Computed values

Compound; Symmetry; Method; E_f [eV atom⁻¹]
CdNi(CN)4; I4/mmm, No. 139; r2SCAN; 0.31
Tl2HgSnS4; I-42m, No. 121; r2SCAN; -0.43